Computed values

Compound	Space group	System	Method	Volume [Å³ per atom]
HfGeSi₄N₈	Pm	+2.25% uniaxial deformation along [010]	GFN1-xTB (tight binding)	12.3